Task: estimate the r2SCAN meta-GGA result for BiPdPt (C2/m, no. 12).
Answer: Im ε_inter at ħω = 0.5 eV 65, Im ε_inter at ħω = 0.75 eV 50, Im ε_inter at ħω = 1 eV 38, Im ε_inter at ħω = 1.25 eV 31, Im ε_inter at ħω = 1.5 eV 31 and Im ε_inter at ħω = 2 eV 19

Q: What does r2SCAN meta-GGA give for AgNb3S6 (P63/mcm, no. 193)?
A: The first-neighbor distance r(Nb–S) is 2.47 Å and the first-neighbor distance r(Ag–S) is 2.68 Å.

Q: What does r2SCAN+rVV10 give for K2MgSnPo4 (I-42m)?
A: The volume is 35.9 Å³ per atom.

Q: What does r2SCAN+rVV10 give for InTe (P63/mmc)?
A: The number of electrons in occupied 5s states per In atom is 1.5, the occupied In 5s band center relative to the Fermi level is -4.67 eV, the number of electrons in occupied 5p states per In atom is 1.5, the number of electrons in occupied 5s states per Te atom is 1.7, the occupied Te 5s band center relative to the Fermi level is -11.59 eV and the number of electrons in occupied 5p states per Te atom is 4.2.

Task: estimate the r2SCAN+U result for F12K2NaV3 (R-3, no. 148).
Answer: magnetization 0.25 T

Task: estimate the r2SCAN+rVV10 shifted to the HSE06 gap result for AuKTe3U (Cmcm, no. 63).
Answer: index of refraction for a-polarized light (589 nm) 3.50, refractive index along the b axis at 589 nm 3.08 and RI at 589 nm (along c) 3.68

Task: estimate the r2SCAN meta-GGA result for Se4Ta (P4/mcc, no. 124).
Answer: ħω_p (intraband, unscreened) 2.87 eV, smallest principal Drude plasma energy ħω_p 2.25 eV, ħω of the lowest plasmon 1.25 eV, width of the transparency window above the plasmon 0.00 eV, solar absorptance of an opaque sample 60 % and light transmittance τv of a 10 nm layer 36 %

Task: estimate the r2SCAN+rVV10 result for C18H12CuKN2O2 (P-1, no. 2).
Answer: volume 10.1 Å³ per atom

Q: What does r2SCAN meta-GGA give for ScAu2Si (Cmcm)?
A: The Im ε_inter at ħω = 3 eV is 17 and the Im ε_inter at ħω = 5 eV is 9.1.

Task: estimate the r2SCAN meta-GGA result for AsCaGa (Cmcm, no. 63).
Answer: electronic DOS at the Fermi energy 0.041 per eV per atom

Task: estimate the r2SCAN+rVV10 result for Cl8KPb2Sb (P2/m, no. 10).
Answer: number of electrons in occupied 3p states per K atom 6.0, centre of gravity of the occupied K 3p states with respect to the top of the valence band -12.23 eV, number of electrons in occupied 6s states per Pb atom 2.0, centre of gravity of the occupied Pb 6s states with respect to the top of the valence band -6.63 eV, number of electrons in occupied 6p states per Pb atom 1.2 and number of electrons in occupied 5s states per Sb atom 1.9

Task: estimate the r2SCAN+U shifted to the HSE06 gap result for Na2VCl6 (P21/c).
Answer: RI (long-wavelength limit) 1.92, electronic part of the relative permittivity (εel) 3.70, 589 nm refractive index 2.06, birefringence in the long-wavelength limit 0.057, Δn at 589 nm 0.093 and absorption threshold for vertical transitions at α = 1 μm⁻¹ 2.54 eV